Calculated properties

At the ωB97M-V//ωB97X-D3(BJ) level, the product complex of the vapor-phase ligand redistribution NiCl<sub>2</sub> + AlH<sub>3</sub> → NiHCl + AlH<sub>2</sub>Cl (spin multiplicity 3) (remark: not checked against measurements) shows a ΔH_298 with respect to the isolated reactants of -182.3 kJ/mol. At the PW6B95-D3(BJ)//ωB97X-D3(BJ) level, the reactant complex of the gas-phase oxidative addition Ru(tmm)(CO)2 + CH4 → RuH(CH3)(tmm)(CO)2 (singlet; tmm: trimethylenemethane) (remark: not checked against measurements) shows a ΔH_298 with respect to the isolated reactants of -29.2 kJ/mol. According to HSE06 + one-dimensional multiphonon theory, a defect pair of hydrogen in an interstitial position and nitrogen in an interstitial position in monoclinic hafnia (total magnetic moment 1 μB for q = +1 and 0 μB for q = 0, metastable configuration at q = +1) (remark: one charge is never the lowest (negative U); the host also self-traps holes; such values missed their lab check badly, and real capture can be far faster) has a hole-capture cross section of the 0 charge state at 300 K, direct multiphonon process of 4.2e-15 cm², a hole-capture cross section of the 0 charge state at 150 K, direct multiphonon process of 6.6e-15 cm², a hole-capture cross section of the 0 charge state at 450 K, direct multiphonon process of 3e-15 cm², a direct multiphonon rate coefficient for hole capture at T = 300 K into the defect with initial charge q = 0 of 2.8e-08 cm³/s and an activation energy of the hole capture cross section near 300 K for charge state 0 of -0.02 eV. At the RPBE//r²SCAN+rVV10 level, the reaction HfCl3* + F* → Hf vacancy + HfFCl3(g) at a top Hf atom (originally bonded to 6 F) on amorphous HfOF<sub>2</sub> model (1.39 nm² surface cell) (remark: not checked against measurements; one site of one small amorphous model) shows a desorption energy of the volatile etch product of -0.15 eV. According to ωB97M-V/C-PCM//B3LYP-D4, the aqueous oxidation of the Si-Si bond of SiF3-Si(SiH3)3 (a cluster model of silicon) by peracetic acid (3 further explicit waters, etchant at 1 mol/L, multistep oxidation) (remark: this method missed its lab check; the change with temperature is unreliable) has a per-bond log10 TST rate (rate in s⁻¹) for 1 M etchant at T = 80 °C of 2.4. At the DFT-HSE06 level, Hg on Ga's site in InGaZnO4 (P2/m) (Ga and Zn ordered in rows, charge 0, spin 1/2, about Cs symmetry, nucleus: O with 1 Ga at 1.85 Å, 2 Zn at 1.95 to 2.18 Å and 1 Hg at 2.21 Å, 2.88 Å from the atom with the most spin, mean of 2 alike) shows a p contribution to the site's PAW-sphere spin magnetisation of 0.090 electrons. At the PBE0-D3(BJ)//ωB97X-D3(BJ) level, gaseous RhO(OH)⁻ (quartet, anion of: hydroxooxorhodium) (remark: the doublet is spin-contaminated, so the true gap may differ much) shows an electronic energy difference E(doublet) − E(quartet) of 0.23 eV. At the r²SCAN with HSE06 band edges level, antimony incorporated on the yttrium sublattice in cubic yttria (Ia-3) (substitutional 8a site bonded to 6 O, mean bond length at the site 2.28 Å, atoms exchanged with the pure elemental phases) (remark: not checked against measurements) shows a formation energy ΔE<sub>f</sub> with the Fermi level at the center of the bandgap of 6.49 eV and a thermodynamically stable charge state at E<sub>F</sub> = E<sub>VBM</sub> + E<sub>g</sub>/2 of 2 e. According to LAK + defect scattering theory, rhodium incorporated on the titanium sublattice in titanium disilicide (Fddd) (lattice parameters ordered a < b < c) (remark: not checked against measurements) has an isotropic average of the dilute-limit defect resistivity per at.% of 33.7 μΩ cm per at.%. At the r²SCAN with semicore states level, an O atom (bonded to 2 Ga and 2 Zn at 1.84 to 2.46 Å) in amorphous Ga-Zn oxide (Ga:Zn = 1:1) (defect-free, quenched sample 1) (remark: such values missed their lab check; a learned potential made the glass; the sign means little, as η is near 1) shows a NQCC C_Q for ¹⁷O of 2.09 MHz. At the transition-state theory on r²SCAN+rVV10 level, the reaction O-H* + GaMe3 → O-GaMe2* + CH4 (GaMe3 = trimethylgallium) at a full inhibitor layer of (dimethylamino)trimethylsilane (bound by SiMe3(NMe2) + H* → SiC3H9* + C2H7N; 2.7 per nm²), less one molecule per cell, on amorphous Al<sub>2</sub>O<sub>3</sub> film surface with an areal OH density of 7.2/nm² (10 Pa gas pressure, 1.11 nm² cell) (remark: not checked against measurements; one patch of a glass that a learned potential made; the slab has a lower form; with estimated vibrations) shows an Arrhenius activation energy referenced to the adsorbed state at 250 °C of 0.36 eV, a lg(A/s⁻¹) for the forward reaction of the adsorbed reactant, T = 250 °C of 13.1, a common logarithm of the forward reaction rate coefficient (per second, from the adsorbed state) at 250 °C of 9.7, a log10 of the reverse rate constant in s⁻¹ at 250 °C of -6.1, an Arrhenius activation energy for desorption of the gaseous product at 250 °C of 0.14 eV and a log10 of the pre-exponential factor for product desorption in s⁻¹ at 250 °C of 12.5. According to rev-vdW-DF2 on r²SCAN+rVV10 geometries, the reaction Ta-O + NH3 → Ta-NH2 + H-O of one molecule with one Ta-O bond in amorphous Ta2O5 (at one 2.07 Å bond picked as typical, with the attacked Ta bonded to 6 O, and the leaving O to 3 Ta at angles of 106° and 106° to the bond) (remark: barely checked against measurements; a learned potential made the glass; other bonds change too; probably about 0.2 eV too low, to judge by coupled cluster on molecules; the search is unsure in glasses with a metal; includes the molecule's move from another atom, where it may react more easily; the attacked bond doesn't fully break; a higher saddle may lie on the way) has an activation barrier ΔE‡ referenced to the molecule's most stable precursor state at the bond of 1.34 eV. According to DFT-HSE06, nitrogen incorporated on the oxygen sublattice in YAG (YAG) (remark: not checked against measurements) has an emission FWHM at 300 K for electron capture in charge state 0 of 0.73 eV. At the DFT (LDA) level, wurtzite AlN with 16.7% Zn and 16.7% Si on the cation sublattice (0 GPa, Al<sub>32</sub>Zn<sub>8</sub>Si<sub>8</sub>N<sub>48</sub> quasirandom supercell, single configuration, one polar domain) (remark: the same calculation in r2SCAN+rVV10 missed its lab check) shows a piezoelectric strain coefficient d<sub>33</sub> of 4.7 pm/V, a piezoelectric strain coefficient d<sub>31</sub> of -2.1 pm/V, a piezoelectric strain coefficient d<sub>15</sub> of -3.5 pm/V and a d<sub>33</sub>,f of a substrate-clamped film along the c axis of 3.46 pm/V. According to PBE0-D3(BJ)//ωB97X-D3(BJ), gaseous Re(OH)2 (name: dihydroxorhenium) (remark: not checked against measurements; includes a large, rough spin-orbit shift; a ground state's spin is unsure) has a vertical IP of 8.10 eV and an adiabatic electron affinity (AEA) of 0.86 eV. At the RPBE-D3//r²SCAN+rVV10 level, N,N'-dimethylacetamidine adsorbed on α-cristobalite SiO2(101) with 4.9 single silanols per nm² (molecular adsorbate, areal density 0.61 nm⁻²) (remark: the same calculation in r2SCAN+rVV10 missed its lab check; at best metastable, as a reacted form is lower in r2SCAN+rVV10) shows an E<sub>ads</sub> (negative for stable adsorption) of -1.15 eV. According to r²SCAN+rVV10, Ti_3 on fully CH<sub>3</sub>-terminated Si(111) (one CH<sub>3</sub> on each top Si atom) (remark: this method missed its lab check; reactions weren't searched for, so a lower one may exist) has a ΔE (surface-bond-breaking vs lowest-energy intact configuration) of -3.91 eV. According to rev-vdW-DF2, the reaction MoCp2Cl2* + O* → Mo(cyclo[CCHCHCHCH])CpCl2* + OH* on Mo(110) (remark: this method missed its lab check; the path may rise further; the barrier may be far too high, as the path may not begin at the reactant's lowest pose; only an estimate, as no saddle converged; further bonds break past the saddle) has an E<sub>act</sub> vs. separately adsorbed reactants of 0.85 eV. According to r²SCAN + a Boltzmann size-effect model, antifluorite Rh<sub>2</sub>As (orientation-averaged, single crystal, diffuse surface scattering (p = 0)) (remark: not checked against measurements; its bulk resistivity comes from a calculation that missed its lab check) has an electrical resistivity as a 5 nm thin film at 295 K of 13.2 μΩ·cm, an electrical resistivity as a 10 nm thin film at 295 K of 9.13 μΩ·cm, an electrical resistivity as a 20 nm thin film at 295 K of 6.84 μΩ·cm and an electrical resistivity as a 50 nm thin film at 295 K of 5.35 μΩ·cm. At the PBE0-D3(BJ)//ωB97X-D3(BJ) level, the gas-phase dissociative ionization e⁻ + SiMeI → SiI + CH3⁺ + 2 e⁻ (remark: not checked against measurements) shows a thermodynamic energy threshold E<sub>thr</sub> at 0 K of 12.93 eV. According to ωB97M-V//ωB97X-D3(BJ), the gas-phase dissociation GaHMeCl⁻ → GaHMe + Cl⁻ (remark: not checked against measurements) has an energy of dissociation at 0 K of 1.58 eV. At the ωB97M-V//ωB97X-D3(BJ) level, gaseous RhOI2 (name: diiodooxorhodium) shows an energy of the optimised, rearranged cation relative to the vertically ionised molecule of -0.37 eV. At the r²SCAN-D4//ωB97X-D3(BJ) level, the gas-phase dissociative ionization e⁻ + PhNO2 → C6H4NO2⁺ (SMILES O=[N+]([O-])c1[c]cccc1) (rearranged) + H + 2 e⁻ (parent molecule: nitrobenzene) shows a thermodynamic energy threshold E<sub>thr</sub> at 0 K of 12.28 eV. According to RPBE//r²SCAN+rVV10, the reaction Y* + 3 F* + pyridine(g) → Y vacancy + YF3(py)(g) (py = pyridine) at a top Y atom (originally bonded to 8 F) on YF3(010) (1.66 nm² cell) (remark: not checked against measurements) has an energy change of the overall reaction per etched atom of 2.34 eV. According to optB88-vdW//rev-vdW-DF2, the elementary step cyclo[C(CH<sub>3</sub>)(SiCl<sub>3</sub>)CHCHCHCH]* → C5H4Me* + SiCl<sub>3</sub>* on the silicon-terminated PtSi(011) surface (cell with b < a < c) (remark: not checked against measurements) has a reaction energy for separately adsorbed reactants and products of -0.60 eV. According to ωB97M-V//r²SCAN+rVV10, pyridine adsorbed on GaN(0001), with NH2 on three in four of the top Ga atoms and NH3 on the rest (molecular adsorbate, areal density 0.95 nm⁻²) (remark: not checked against measurements; the slab has an unscreened polarization field) has an E<sub>ads</sub> (negative for stable adsorption) of -0.57 eV. According to B2GP-PLYP-D3(BJ)//ωB97X-D3(BJ), the unimolecular decomposition of HCO(g) to CH(g) and O(g) (remark: not checked against measurements) has a bond cleavage energy at 0 K of 8.25 eV. At the LAK on r²SCAN geometries level, an In atom (neighbours O at 2.12, 2.18, 2.19, 2.23, 2.25 and 2.30 Å; nearest metal Zn at 3.10 Å; 4.81 Å from the defect) at an O vacancy (charge +1; the missing O was bonded to 1 In and 3 Zn; nearest metals In at 2.1 Å, Zn at 2.2 Å, Zn at 2.5 Å, Zn at 2.7 Å and Zn at 3.3 Å) in amorphous mixed oxide of indium, gallium and zinc in the atomic proportions 3:1:1 (remark: a learned potential made the glass; it may ionize in a larger cell; this form is never the stable one in HSE06) shows a spin-up minus spin-down s-electron count in the atomic PAW sphere of 0.005 electrons, a p spin population ρ<sub>p</sub> inside the atom's PAW sphere of 0.001 electrons and an atomic d spin population ρ<sub>d</sub> within the PAW radius of 0.000 electrons. According to ωB97M-V//ωB97X-D3(BJ), the gas-phase dissociation Ga(OEt) → Ga + OEt (remark: not checked against measurements; a structure keeps a stray imaginary mode) has a bond cleavage energy at 0 K of 3.98 eV. According to RPBE//rev-vdW-DF2, an adlayer of C6H6 on Si-terminated tetragonal MoSi2(112) (1.24 nm² cell) (remark: not checked against measurements; the surface itself rearranges; at best metastable in rev-vdW-DF2; a forced packing, past saturation; lies above a mixture of thinner and denser layers in rev-vdW-DF2) has an average binding energy per adsorbate at 2.4 per nm², with negative meaning bound of 1.95 eV. At the DFT-r2SCAN level, an In atom (bonded to 6 O; to 5 O without the defect; 3.56 Å from the defect) at an O vacancy holding one H (charge -1; as H on metal; the missing O was bonded to 2 In, 1 Ga and 1 Zn; nearest metals In at 1.5 Å, In at 1.8 Å, In at 2.6 Å, In at 2.8 Å and Ga at 3.4 Å) in amorphous mixed oxide of indium, gallium and zinc in the atomic proportions 2:3:1 (remark: not checked against measurements; a learned potential made the glass; metals trap two of the electrons, and in HSE06 such forms are almost never as stable as charge +1; without the cell's charged background, about 0.2 eV higher per unit of positive charge; with the core hole its sign may differ) shows an initial-state In 1s core-level shift (CLS) from the mean In binding energy in the defect-free film of -0.03 eV and an initial-state In 1s core-level binding energy shift relative to the same atom in the defect-free structure of 0.01 eV. According to RPBE, an isolated Cu adatom on Au(111) (remark: the same calculation in r2SCAN+rVV10 missed its lab check on barriers) has an adatom migration barrier for hopping in the most favourable direction of 0.102 eV.